Simulation summary

DFT (r2SCAN) predicts that LaRuIn (C2/m, #12) has an Im ε_inter at ħω = 0.5 eV of 48, an Im ε_inter at ħω = 0.75 eV of 48, an Im ε_inter at ħω = 1 eV of 41, an Im ε_inter at ħω = 1.25 eV of 39, an Im ε_inter at ħω = 1.5 eV of 33 and an Im ε_inter at ħω = 2 eV of 22.
DFT (r2SCAN) predicts that Mg6GaBi (Amm2) has a distance between nearest magnesium atoms of 3.06 Å, a shortest Mg–Ga distance of 3.12 Å and a shortest Mg–Bi distance of 3.16 Å.
DFT (r2SCAN) gives Sc3RhZn (Cmcm, #63) a plasma energy ħω_p of 2.33 eV, a √⟨v_F²⟩ of 2.37 ×10⁵ m/s, an electrical resistivity times electron MFP of 23.6 ×10⁻¹⁶ Ω m², a minimum plasma energy ħω_p of 2.06 eV, a Drude plasma energy (maximum over directions) of 2.76 eV and a ρλ along the most favorable axis of 17.7 ×10⁻¹⁶ Ω m².
r²SCAN+rVV10 gives Tl2MgNpSe4 (P2/m, #10) a mean atomic volume of 27 Å³/atom.
DFT (r2SCAN) predicts that AgPd(BF4)F2 (P1, #1) has an energy offset between the first and second valence bands of 0.14 eV.
DFT (r2SCAN) predicts that Zr4ZnP (P4/mcc) has an avg. Bader charge (Zr) of 0.74 e, an avg. Bader charge (Zn) of -1.31 e and an avg. Bader charge (P) of -1.65 e.
DFT (r2SCAN) predicts that V6WCo (Pm-3) has a distance between nearest vanadium atoms of 2.31 Å, a shortest V–Co distance of 2.64 Å and a shortest V–W distance of 2.66 Å.
DFT (r2SCAN) gives Au3Ge2 (Cmcm, #63) an avg. Bader charge (Au) of -0.33 e and an avg. Bader charge (Ge) of 0.49 e.
DFT (r2SCAN) gives ZrCuGa (P-6m2, #187) a C11 of 247 GPa, a C12 of 92.1 GPa, a C13 of 77.4 GPa, a C33 of 204 GPa and a C44 of 100 GPa.
r²SCAN+U predicts that Ra2Mn(OH)6 (P21/c, #14) has an electron DOS effective mass of 0.37 m_e, a NC (300 K) of 5.7e+18 cm⁻³, a gap to the next-higher conduction band in the same spin channel of 1.72 eV, a mh* of 20 m_e, a density-of-states mass md* for holes of 12 m_e and a Nv at 300 K of 1e+21 cm⁻³.
DFT (r2SCAN) predicts that K2ZrSi3O9·H2O (P212121) has an electron m* (∥ a) of 0.59 m_e, a me*[001] of 0.65 m_e and an electron effective mass me* along the b direction of 0.67 m_e.
DFT (r2SCAN) gives RbAu(SeO4)2 (P-1, #2) an electron effective mass at 28° from [11−1] of 6.7 m_e, an electron effective mass at 13° from [011] of 12 m_e and an electron effective mass at 32° from [1−11] of 37 m_e.
DFT (r2SCAN) gives TiFe6Ge (P4/mmm, #123) a resistivity–mean free path product along the worst axis of 18.3 ×10⁻¹⁶ Ω m² and a spin polarization P of the electric current of 64 %.
r²SCAN+rVV10 predicts that TlAg2SnCl8 (P-1, #2) has a mean Bader atomic volume of thallium of 25.9 Å^3, a mean Bader atomic volume of silver of 20.2 Å^3, a mean Bader atomic volume of tin of 12.7 Å^3 and a mean Bader atomic volume of chlorine of 28.8 Å^3.
DFT (r2SCAN) gives Mg3PdCu2In3 (P-62m, #189) a n(Pd 4d) per atom summed over filled states of 9.6, an occupied Pd 4d band center relative to the Fermi level of -3.53 eV, a n(Cu 3d) per atom summed over filled states of 9.8, an occupied Cu 3d band center relative to the Fermi level of -3.21 eV, a n(In 5s) per atom summed over filled states of 1.4 and an occupied In 5s band center relative to the Fermi level of -5.71 eV.
r²SCAN+rVV10 gives MgTe (Pm-3n) an E_form of -0.9 eV atom⁻¹. Experiment gives MgTe (wurtzite (B4), P63mc) a formation enthalpy of -1.08 eV/atom (298 K).
r²SCAN+rVV10 gives LaMg3As3 (R-3, #148) a ratio of bulk to shear moduli (K/G) of 1.57, a speed of longitudinal sound waves of 5.11 km s⁻¹, a transverse wave speed cT of 3.00 km s⁻¹, an average elastic wave velocity vm of 3.32 km s⁻¹, a Debye temp. of 336 K and a minimum lattice thermal conductivity of 0.71 W/(m K).
r²SCAN+rVV10 predicts that Cs2CrNp2S6 (C2/m, #12) has a magnetisation μ0M of 0.36 T.
r²SCAN+rVV10 gives CaCuVTe3 (P21/m, #11) a plasma energy ħω_p of 1.07 eV, a √⟨v_F²⟩ of 1.46 ×10⁵ m/s, an electrical resistivity times electron MFP of 69.2 ×10⁻¹⁶ Ω m², a minimum plasma energy ħω_p of 0.84 eV, a Drude plasma energy (maximum over directions) of 1.26 eV and a ρλ along the most favorable axis of 54.8 ×10⁻¹⁶ Ω m².
hybrid DFT (HSE06) gives Li2BaP2O7 (C2/c, #15) a computed band gap of 7.4 eV.
DFT (r2SCAN) gives Ti2NbGa3 (Cmmm, #65) a mean Bader atomic volume of titanium of 11.5 Å^3, a mean Bader atomic volume of niobium of 16.9 Å^3 and a mean Bader atomic volume of gallium of 18.1 Å^3.
r²SCAN+rVV10 gives CaAuBr4 (P21/c, #14) an electron effective mass at 30° from [101] of 4.4 m_e, an electron effective mass me* along the b direction of 17 m_e and an electron effective mass at 12° from [10−1] of 22 m_e.
DFT (r2SCAN) gives NpN2 (Fm-3m) a net spin moment of 0.3 μ_B/atom.
r²SCAN+rVV10 predicts that AgInGa2Br8 (P-3, #147) has an avg. Bader charge (Ag) of 0.55 e, an avg. Bader charge (In) of 0.81 e, an avg. Bader charge (Ga) of 1.39 e and an avg. Bader charge (Br) of -0.52 e.
DFT (r2SCAN) predicts that Mg2Ag7Zn2 (Imm2, #44) has a reflectivity (450 nm) of 72 %, a reflectivity (550 nm) of 81 %, a reflectivity (633 nm) of 88 % and a reflectivity (650 nm) of 88 %.
DFT (r2SCAN) gives Ni2RhP (Cmcm, #63) an Im ε_inter at ħω = 0.5 eV of 99, an Im ε_inter at ħω = 0.75 eV of 68, an Im ε_inter at ħω = 1 eV of 39, an Im ε_inter at ħω = 1.25 eV of 27, an Im ε_inter at ħω = 1.5 eV of 21 and an Im ε_inter at ħω = 2 eV of 20.
DFT (r2SCAN) predicts that Ga2AlSn (R-3m, #166) has an E_form of 0.1 eV atom⁻¹.
r²SCAN+U predicts that RbSrUCl6 (P-31c, #163) has a conduction-band effective mass of 23.00 m_e.
DFT (r2SCAN) predicts that RhPd2Sn4 (R-3m) has a shortest Pd–Sn distance of 2.66 Å and a shortest Rh–Sn distance of 2.72 Å.
DFT (r2SCAN) gives Y4Ni3C5 (C2/m, #12) a real part of the dielectric constant at a wavelength of 633 nm of 0.15 and an imaginary part of the relative permittivity at 633 nm of 9.9.
r²SCAN+rVV10 shifted to the HSE06 gap predicts that C7H9N3O (P21/c) has a direct absorption onset at α = 1 μm⁻¹ of 3.88 eV, a computed excess of the optical onset over the energy gap of 0.19 eV, a direct absorption onset at α = 10 μm⁻¹ of 3.89 eV, an α_dir(589 nm) of 0.00 per μm and a theoretical maximum power conversion efficiency of a 0.5 μm thick solar cell from direct absorption of 0.1 %.
DFT (r2SCAN) predicts that Eu3AuO6 (P-1, #2) has a C11 of 208 GPa, a C12 of 96.5 GPa, a C13 of 111 GPa, a C22 of 289 GPa, a C23 of 77.1 GPa and a C33 of 155 GPa.